Computed values

According to DFT-r2SCAN, the (101̄0) surface of aluminum nitride (AlN) has a γ_surf of 2.42 J m⁻². At the DFT-r2SCAN level, the (101) surface of calcium gallium oxide (Ca₂Ga₂O₅) [Ima2, orthorhombic] (remark: may be polar) shows a γ_surf of 1.54 J m⁻². At the DFT-r2SCAN level, the (31-1) surface of Ti5N2 [C2/c] shows a γ_surf of 2.52 J m⁻². According to DFT-r2SCAN, the (10-14) surface of Nb3Mo4 [R-3m] has a γ_surf of 3.00 J m⁻². According to DFT-r2SCAN, HfAlCN(112̄0) surface [P3m1, trigonal] has a γ_surf of 2.45 J m⁻². At the r²SCAN+rVV10 level, the (110) surface of indium chloride (InCl) [Fm3̄m, cubic] shows a γ_surf of 0.16 J m⁻². According to DFT-r2SCAN, the (011) surface of Y3Ta3OsIr4PtSb6 [Pmm2] (remark: may be polar) has a γ_surf of 1.68 J m⁻². According to DFT-r2SCAN, BaY₂Au₂ZnSb₄(301) surface [I4̄2d, tetragonal] has a γ_surf of 0.58 J m⁻². At the r²SCAN+D4 level, the (0001) surface of platinum telluride (PtTe) [R3̄m, rhombohedral] shows a γ_surf of 0.29 J m⁻². According to r²SCAN+rVV10, stibnite Sb₂S₃(301) surface [Pnma, orthorhombic] has a γ_surf of 0.28 J m⁻². According to r²SCAN+U, the (101̄) surface of chromium titanium oxide (Cr₂TiO₅) [C2/c, monoclinic] has a γ_surf of 1.29 J m⁻². At the DFT-r2SCAN level, the (211) surface of LuMgAu₂Sn₂ intermetallic [P4̄m2, tetragonal] shows a γ_surf of 1.18 J m⁻². At the DFT-r2SCAN level, ordered PbSn₀.₅Ge₀.₅S₂(112̄0) surface [R3m, rhombohedral] shows a γ_surf of 0.25 J m⁻². According to DFT-r2SCAN, the (001) surface of KTlPb intermetallic [P4/nmm, tetragonal] has a γ_surf of 0.13 J m⁻². According to DFT-r2SCAN, Cu₂In₅O₄Cl₄(001) surface [Pmmn, orthorhombic] has a γ_surf of 0.02 J m⁻². According to DFT-r2SCAN, AuCu3-type YbSn₃(110) surface has a γ_surf of 0.64 J m⁻².